Simulation summary

ordered AlAs$_{0.5}$Sb$_{0.5}$ (Cm), neutral missing As atom (site 2 of 2), 32-atom host supercell by PBE (remark: doubtful) => net spin moment of the cell 0.333 μB, largest spin moment on one atom 0.020 μB
Si2N2O (Cmc21), Bi substituting for Si, 25% Bi by PBE => net spin moment of the cell 1 μB, largest spin moment on one atom 0.165 μB
ordered Cd$_{0.125}$Zn$_{0.875}$S (P3m1), P-on-S substitution (site 3 of 8), dopant: P, 12.5% by PBE (remark: doubtful) => net spin moment of the cell 0.130 μB, largest spin moment on one atom 0.048 μB
Rb$_2$KTaO$_8$ (I$\bar{4}$2m), neutral missing Rb atom, 24-atom host supercell by PBEsol => net spin moment of the cell 1 μB, largest spin moment on one atom 0.083 μB
ordered Hf$_{0.25}$Zr$_{0.75}$O$_2$ (P$\bar{4}$m2), Ta-on-Zr substitution (site 2 of 2), dopant: Ta, 8.33% by LDA (remark: doubtful: the moment doesn't fit the electron count, so bands are partly filled on this k-mesh) => net spin moment of the cell 0.778 μB, largest spin moment on one atom 0.459 μB
Mo4S3Se4Te (P3m1), neutral S vacancy (site 1 of 3), 48-atom cell by PBE+D3(BJ) (remark: doubtful) => net spin moment of the cell 0.124 μB, largest spin moment on one atom 0.031 μB
MgCd$_2$ZnO$_4$ (P3m1), Cu-on-Cd substitution (site 1 of 2), 1 of 8 replaced by PBE+D3 (remark: doubtful: the moment doesn't fit the electron count, so bands are partly filled on this k-mesh) => net spin moment of the cell 1.111 μB, largest spin moment on one atom 0.698 μB
SiGe3N4O2 (P1), neutral Ge vacancy (site 3 of 3), 30-atom cell by PBEsol (remark: doubtful: the moment doesn't fit the electron count, so bands are partly filled on this k-mesh) => net spin moment of the cell 2.926 μB, largest spin moment on one atom 0.648 μB
ordered Hf$_{0.75}$Zr$_{0.25}$O$_2$ (I$\bar{4}$2m), neutral Li interstitial defect, 24-atom host supercell by LDA => net spin moment of the cell 1 μB, largest spin moment on one atom 0.476 μB
rutile MgF$_2$ (P4$_2$/mnm), neutral missing F atom, 24-atom simulation cell, +1.5% equibiaxial strain parallel to (001) by PBE+D3 => net spin moment of the cell 1 μB, largest spin moment on one atom 0.039 μB
LiH2OBr (Cmcm), neutral Li vacancy (2-fold site), 40-atom cell by PBEsol (remark: doubtful: the moment doesn't fit the electron count, so bands are partly filled on this k-mesh) => net spin moment of the cell 0.873 μB, largest spin moment on one atom 0.093 μB
monoclinic NaOH (P21/m), neutral H interstitial, 24-atom cell by LDA (remark: doubtful) => net spin moment of the cell 0.000 μB, largest spin moment on one atom 0.000 μB
ordered Mg$_{0.5}$Zn$_{0.5}$O (R$\bar{3}$m), N-on-O substitution, in-plane biaxial strain of +2.4%, (0001) orientation (pseudocubic {111}), 1-in-14 substitution by r2SCAN => net spin moment of the cell 1 μB, largest spin moment on one atom 0.456 μB
ScGaAl2N4 (Pm), neutral N interstitial, 32-atom cell by PBEsol => net spin moment of the cell 1 μB, largest spin moment on one atom 0.189 μB
InAl$_2$P$_3$ (P3m1), Si-on-Al substitution (site 2 of 2), 1 of 8 replaced by LAK (remark: doubtful: the moment doesn't fit the electron count, so bands are partly filled on this k-mesh) => net spin moment of the cell 0.722 μB, largest spin moment on one atom 0.098 μB
α-Si$_3$N$_4$ (P31c), Al-on-Si substitution (site 2 of 2), 1 of 12 replaced by PBE (remark: doubtful) => net spin moment of the cell 0.487 μB, largest spin moment on one atom 0.060 μB
ordered VCl$_{1.5}$Br$_{1.5}$, S-on-Cl substitution in a sheet, dopant: S, 8.33% by HSE06 => net spin moment of the cell 15 μB, largest spin moment on one atom 1.929 μB
ScIn$_2$GaO$_6$ (R3), Mo-on-In substitution (site 2 of 2), 1 of 8 replaced by PBE => net spin moment of the cell 2.929 μB
Ge$_2$SiN$_4$ (Cc), neutral missing N atom (site 4 of 4), 28-atom host supercell by r²SCAN+D3(BJ) => net spin moment of the cell 1 μB, largest spin moment on one atom 0.101 μB
RbSn2AsBr2 (#187), selenium atom occupying a bromine lattice site (Se(Br)), 1 out of 8 by PBE (remark: doubtful: the moment doesn't fit the electron count, so bands are partly filled on this k-mesh) => net spin moment of the cell 0.745 μB, largest spin moment on one atom 0.145 μB
Na2GeO3 (Cmc21), Ga substituting for Ge, 1 in 6 by PBEsol => net spin moment of the cell 1 μB, largest spin moment on one atom 0.307 μB
ordered Sn$_{0.2}$Si$_{0.8}$C (P3m1), neutral missing C atom (site 4 of 5), 30-atom host supercell by PBE (remark: doubtful) => net spin moment of the cell 0.125 μB, largest spin moment on one atom 0.021 μB
ordered Zr$_{0.5}$Ti$_{0.5}$S$_2$ (P$\bar{3}$m1), neutral missing Zr atom, 24-atom host supercell by optB86b-vdW (remark: doubtful: the moment doesn't fit the electron count, so bands are partly filled on this k-mesh) => net spin moment of the cell 1.794 μB, largest spin moment on one atom 0.182 μB
stishovite (SiO$_2$) (P4$_2$/mnm), neutral F interstitial defect, 24-atom simulation cell, +1.2% equibiaxial strain parallel to (001) by PBE => net spin moment of the cell 1 μB, largest spin moment on one atom 0.479 μB
CdCl$_2$ (R$\bar{3}$m), Sb-on-Cd substitution, dopant: Sb, 25% by r²SCAN+D3(BJ) => net spin moment of the cell 1 μB, largest spin moment on one atom 0.363 μB
Al2GaInO6 (#146), Pb substitutional on Al (PbAl) (site 2 of 2), 1 out of 8 by PBEsol => net spin moment of the cell 0.926 μB, largest spin moment on one atom 0.236 μB
AlCl3 (C2/m), Zn substituting for Al, under -1.5% of biaxial strain in the (001) plane, 12.5% Zn by PBEsol0 => net spin moment of the cell 1 μB, largest spin moment on one atom 0.096 μB
kyanite (Al2SiO5) (P-1), neutral Al-on-Si antisite (site 1 of 2), 32-atom cell by r²SCAN+D4 => net spin moment of the cell 1 μB, largest spin moment on one atom 0.289 μB
MnS (I$\bar{4}$m2), neutral S self-interstitial, 32-atom host supercell by LDA => net spin moment of the cell 0.000 μB, largest spin moment on one atom 4.457 μB
Cu2ZnSnS4 (I-4), neutral Zn vacancy, 32-atom cell by r2SCAN (remark: doubtful: the moment doesn't fit the electron count, so bands are partly filled on this k-mesh) => net spin moment of the cell 0.601 μB, largest spin moment on one atom 0.053 μB
beta-Ge3N4 (P63/m), neutral N vacancy (site 1 of 2), 28-atom cell by r2SCAN => net spin moment of the cell 1 μB, largest spin moment on one atom 0.136 μB
LiPSe$_2$ (Cc), I-on-Se substitution (2-fold site), biaxially strained by +2.4% in the ordered crystal's own (100) plane, 1 out of 16 by PBE (remark: doubtful) => net spin moment of the cell 0.082 μB, largest spin moment on one atom 0.009 μB